Computed values

Compound, Space group, System, Theory, Result
Mn3GeS4, I4/mmm, -, HSE06 hybrid DFT, calculated minimum direct band gap 1.04 eV
HgTaS2, P-6m2, -, r2SCAN meta-GGA, photon-energy span of the optically clear window above the lowest-lying plasmon mode 0.54 eV; bandwidth of hyperbolic dispersion 0.68 eV; chroma 6; lightness index L* 66; a* (redness/greenness) -1; b* 6
RbKTe2, P-62m, -, HSE06 hybrid DFT, calculated energy gap 1.15 eV
NiGeS, R3, -, HSE06 hybrid DFT, calculated minimum direct band gap 0.75 eV
ordered OsGe0.25Si0.75, R3, -, "r2SCAN, of the electrons alone, at long wavelengths", index of refraction 4.660; linear birefringence 0.091
Na2Ge2AsP, R3m, -, DFT (PBE), E_f -0.27 eV atom⁻¹
ordered Cd0.75Zn0.25Te, I-42m, -, r2SCAN+rVV10, calculated energy gap 1.29 eV
PbSnGe2Te4, R3m, -, HSE06 hybrid DFT, calculated minimum direct band gap 0.88 eV
Rb2Sr2W3O12, C2, -, r2SCAN meta-GGA, atomic volume 18.8 Å^3/atom
NbWO5Cl, Pm, -, r2SCAN+rVV10, E_f -2.37 eV atom⁻¹
BiCdTe, R-3m, -, HSE06 with spin-orbit coupling, HSE06+SOC band gap 0.00 eV; HSE06 topological band gap 0.00 eV
WNiB2, Pmma, -, r2SCAN meta-GGA, E_f -0.23 eV atom⁻¹
ZrNi2Pt, I4/mmm, -, "phonons alone in PBEsol, at 300 K", electron λ_mfp(300 K) 11.8 nm
Ag3TeSe3Cl, R3m, -, r2SCAN+rVV10, magnetic moment 0.00 Bohr magnetons per atom
Th2AlH4, I4/mcm, -, r2SCAN+rVV10, atomic volume 13.4 Å^3/atom
Tl2Ni3IrTe6, P-3m1, -, r2SCAN+rVV10, current spin polarisation (positive for majority spin) 0.0 %; √⟨v_F²⟩ 4.88 10⁵ m/s; lowest plasma frequency ω_p along any direction 2.22 eV; resistivity × mean free path (ρλ) 38.9 10⁻¹⁶ Ω m²; ρ × λ (best axis) 35.2 10⁻¹⁶ Ω m²; worst-axis ρλ product 49.0 10⁻¹⁶ Ω m²
Mn2AlH, I-4m2, -, "r2SCAN, from the Fermi surface", average plasma frequency ω_p 2.25 eV
LuNiSi3, Cmmm, element: Ni, "PBEsol, harmonic", Ni RMS thermal displacement per Cartesian direction at 298 K from PBEsol 0.065 Å
Hg4SbCl5, P1, -, "an independent-particle absorption spectrum (r2SCAN+rVV10, shifted to HSE06's gap)", birefringence at a wavelength of 589 nm 2.513; real refractive index (589 nm) 3.41; calculated energy of the absorption threshold above the fundamental gap 0.04 eV
double perovskite La2MgZrO6, -, -, DFT (PBEsol), high-frequency dielectric constant ε_∞ 4.88; frequency of the softest optical mode at the Brillouin-zone center 86 cm^-1; highest zone-centre vibrational frequency including the LO shift 739 cm^-1; average frequency ω_avg of the polar lattice vibrations 157 cm^-1
V3S8, P-3m1, -, r2SCAN meta-GGA, calculated density 3.31 g cm⁻³; E_coh per atom 4.02 eV atom⁻¹; total density of states (TDOS) at E_F 0.49 per eV per atom
Ba2ThSnO6, R-3, -, r2SCAN meta-GGA, calculated density 7.38 g cm⁻³; energy relative to competing phases 28 meV atom⁻¹; E_coh per atom 6.09 eV atom⁻¹
ScNi2Si2, I4/mmm, -, DFT (PBE), current spin polarisation (positive for majority spin) 0.0 %
ScAl2CON, R-3m, -, r2SCAN meta-GGA, magnetic moment 0.00 Bohr magnetons per atom